First-principles data

At the r2SCAN-L level, a neutral Au vacancy in FeRh4AuGa2 in P4/mmm (32-atom cell) shows a DOS within ~0.4 eV of EF of 0.738 states/eV per atom, an electron spin polarization in an energy window around EF of -0.25 %, a cell spin magnetic moment of 17.43 μ_B and a highest spin moment of any atom of 3.111 μ_B. At the DFT-r2SCAN level, the (10-10) trigonal Sn2GeSi surface in P-3m1 (3.7 Å film, hydrogen-capped) shows an IP of 4.48 eV. According to DFT-PBEsol, the (100) tetragonal NaBaAgSnSe4 surface in I-4 (3.7 Å film) has a specific surface energy of 0.28 J/m^2. At the DFT-r2SCAN level, a neutral Zn vacancy (5-fold site) in tetragonal Sr2Zn3Ga4Si in P-4m2 (30-atom cell) shows an average displacement of first-nearest-neighbor atoms away from the defect site of -0.141 Å and a largest host-atom relaxation distance of 0.176 Å. According to DFT-PBEsol, trigonal Cs2PbF6 in P-3m1 has an electron effective mass m* of 0.97 m0. At the r2SCAN+D4 level, a neutral Ga vacancy (next to 1 Ga, 2 S and 1 Se) in monoclinic In2Ga2SSe3 in Pm (32-atom cell, from the pure elements) (remark: doubtful: it includes the strain energy of another functional's geometry) shows a defect formation energy of 2.90 eV. According to DFT-PBEsol, the (10-10) trigonal Rh2Pd7 surface in P-31m (8.2 Å film) has a calculated band gap of 0.00 eV. At the r2SCAN+rVV10 level, the (110) monoclinic PtNiSb4 surface in P2/m (6.3 Å film) shows an E_vac − E_CBM of 4.58 eV. According to DFT-r2SCAN, a Na-on-Ca substitution (site 1 of 2) in two-layer pseudowollastonite (CaSiO3) in C2/c (1 in 6) has a cell spin magnetic moment of 1 μ_B and a highest spin moment of any atom of 0.093 μ_B. At the DFT-r2SCAN level, the (101) tetragonal ScMn2Ga4 surface in I4/mmm (11.9 Å film) shows an average nearest-neighbor distance ⟨dNN⟩ of 2.594 Å, a z_max − z_min of the slab's atomic positions of 10.75 Å and a shortest nearest-neighbor distance of 2.466 Å. According to TPSS, the (010) surface of RbK2Cl3 in Immm (9.5 Å film) has an E_vac − E_CBM of 0.94 eV. At the DFT-r2SCAN level, a Br-on-S substitution in tetragonal AgCu2TiS4 in I-42m (1 in 16) shows an energy of substitution of -0.69 eV. At the DFT-PBEsol level, orthorhombic Ga5NPAs3 in Imm2 shows a B0 of 84 GPa. According to r2SCAN+SOC, orthorhombic Hf2TiRu4Al in Pmmm has a DOS within ~0.4 eV of EF of 0.351 states/eV per atom and a mixing enthalpy with respect to Pmmm Hf3Ru4Al and Pmmm Ti3Ru4Al of 18.79 meV atom⁻¹. According to DFT (LDA), the (110) orthorhombic In3As2Sb surface in Cmc21 (8.6 Å film) has an IP of 5.05 eV. At the r2SCAN+D3(BJ) level, ZrRuRhGa in F-43m shows a DOS within ~0.4 eV of EF of 0.141 states/eV per atom. According to vdW-DF-cx, a neutral Li-on-Zr antisite in monoclinic Rb2Li2ZrTe4 in C2 (36-atom cell, from the pure elements) (remark: doubtful: it includes the strain energy of another functional's geometry) has a defect formation energy of 2.45 eV. At the DFT-PBEsol level, a Cl-on-Se substitution in chalcopyrite CuBSe2 in I-42d (1 in 16) (remark: doubtful) shows a calculated widest DOS gap near the Fermi level EF of 0.555 eV. According to PBEsol+D3(BJ), Be substituting for Cu in Cu in Fm-3m (1.85% Be) has a DOS within ~0.4 eV of EF of 0.291 states/eV per atom. According to r2SCAN+D3(BJ), the (100) tetragonal YVGe surface in P4/nmm (9.6 Å film) (remark: doubtful) has a specific surface energy of 1.93 J/m^2. At the DFT-r2SCAN level, a neutral P vacancy (next to 3 Ca and 4 Mg) in CaMg5P4 in P-3m1 (40-atom cell) shows a highest spin moment of any atom of 0.056 μ_B. At the DFT-PBEsol level, a neutral As vacancy in rhombohedral Sc8As3Te4S in R-3m (32-atom cell, from the pure elements) shows a defect formation energy of 3.85 eV. According to DFT-HSE06, the (10-10) rhombohedral In6Sn surface in R-3 (8.1 Å film) (remark: doubtful) has a work function Φ of 3.91 eV. According to DFT-r2SCAN, the (10-10) surface of Sc3Rh2PdGa3 in P-62m (6.2 Å film) has a specific surface energy of 1.76 J/m^2. At the HSE12 level, the (11-20) hexagonal KTe surface in P63/mmc (8.3 Å film) shows an E_vac − E_CBM of 2.63 eV. According to DFT (LDA), a (110)-oriented film of WIr (about 8 Å thick ({100} on the underlying cubic axes), with Ni for the outermost Ir) has a work function Φ of 4.55 eV. According to r2SCAN+D3(BJ), a vanadium-on-Hf substitution (site 1 of 3) in trigonal Hf3Ti2Se9Te in P3m1 (1 in 9) has an a-axis lattice constant of 3.675 Å, a c-axis length of 30.90 Å, a doped-site bond distance d_avg, averaged over the 6 nearest neighbours of 2.565 Å and a volume change per atom of -1.581 %. At the WC level, monoclinic BaCuSbTe3 in P21/m shows a calculated smallest valence-to-conduction band gap at the same k-point of 0.446 eV. According to r2SCAN+rVV10, a Sb-on-Si substitution (site 1 of 2) in monoclinic LaYSiO5 in Pc (1 in 4) has a cell spin magnetic moment of 1 μ_B and a highest spin moment of any atom of 0.210 μ_B. At the PET-OMat-S (machine-learned potential) level, orthorhombic LaPtGe2 in Cmcm shows a formation energy from the elements of -0.95 eV per atom. At the DFT-HSE06 level, a Ni-on-Rh substitution in tetragonal VRh in P4/mmm (1 in 16) (remark: doubtful: the cells may differ in a second way, such as a distortion that only some of them made, so their differences needn't come from the stated change) shows a DOS within ~0.4 eV of EF of 0.728 states/eV per atom. According to DFT-r2SCAN, the (110) monoclinic Y8C4Bi surface in C2/m (10.4 Å film) has a DOS within ~0.2 eV of EF of 0.719 states/eV per atom.